Q: What does DFT (r2SCAN) give for RbZnAlP2 (Cccm, No. 66)?
A: The density is 3.45 g/cm³, the energy above competing phases is -32 meV/atom and the cohesive energy is 3.18 eV/atom.

Q: What does DFT (r2SCAN) give for PrB2C2 (P4/mbm, No. 127)?
A: The density is 5.48 g/cm³, the energy above competing phases is -97 meV/atom and the states at Fermi level is 0.19 per eV per atom.

Q: What does r2SCAN+U give for Ni3MnO4 (C2/m)?
A: The density is 6.41 g/cm³ and the energy above competing phases is 10 meV/atom.

Q: What does DFT (r2SCAN) give for CaBi2Br2 (P-3m1, No. 164)?
A: The density is 5.36 g/cm³, the energy above competing phases is 33 meV/atom and the cohesive energy is 3.22 eV/atom.

Task: estimate the DFT (r2SCAN) result for Lu2CSb (P63/mmc, No. 194).
Answer: density 9.86 g/cm³, energy above competing phases 31 meV/atom, cohesive energy 5.51 eV/atom and states at Fermi level 0.26 per eV per atom

Experimentally, TiB2 (P6/mmm) has a density of 4.5 g/cm³ (pore-free) and a cohesive energy of 445 kcal/mol (derived from the formation enthalpy).
Task: estimate the DFT (r2SCAN) result for TiB2 (I41/amd, No. 141).
Answer: density 4.55 g/cm³, cohesive energy 6.78 eV/atom and states at Fermi level 0.048 per eV per atom

Task: estimate the DFT (r2SCAN) result for NaNbSi2O7·3H2O (Cc, No. 9).
Answer: density 2.88 g/cm³, energy above competing phases 30 meV/atom and cohesive energy 5.00 eV/atom

Task: estimate the DFT (r2SCAN) result for K2BeSnSb2 (P-6m2, No. 187).
Answer: density 3.88 g/cm³, energy above competing phases 19 meV/atom and cohesive energy 2.70 eV/atom

Task: estimate the DFT (r2SCAN) result for NaAu3S2 (R-3m, No. 166).
Answer: density 7.14 g/cm³, energy above competing phases 16 meV/atom and cohesive energy 3.31 eV/atom

Task: estimate the DFT (r2SCAN) result for In4Sn (R-3m, No. 166).
Answer: density 7.16 g/cm³, energy above competing phases 22 meV/atom, cohesive energy 2.55 eV/atom and states at Fermi level 0.41 per eV per atom

Task: estimate the r2SCAN+rVV10 result for Ba3H2I3F (P4/nmm, No. 129).
Answer: density 5.28 g/cm³, energy above competing phases 0 meV/atom and cohesive energy 3.90 eV/atom

Task: estimate the r2SCAN+rVV10 result for Cs2Mg4In2P3 (I4/mmm, No. 139).
Answer: density 3.50 g/cm³, cohesive energy 2.86 eV/atom and states at Fermi level 0.251 per eV per atom

Q: What does DFT (r2SCAN) give for BaSnN2 (R-3m, No. 166)?
A: The density is 7.41 g/cm³ and the cohesive energy is 3.92 eV/atom.

Q: What does DFT (r2SCAN) give for NaCu2S2 (P-3m1, No. 164)?
A: The density is 4.17 g/cm³ and the states at Fermi level is 0.66 per eV per atom.

Task: estimate the DFT (PBE) result for BaHg (Pm-3m).
Answer: density 7.55 g/cm³, energy above competing phases -89 meV/atom, cohesive energy 1.58 eV/atom and states at Fermi level 0.71 per eV per atom

As measured, LaGaO3 (Pnma) has a density of 7.208 g/cm³ (perovskite, from unit-cell volume).
Q: What does DFT (r2SCAN) give for orthorhombic perovskite LaGaO3?
A: The density is 7.21 g/cm³, the energy above competing phases is -16 meV/atom and the cohesive energy is 6.02 eV/atom.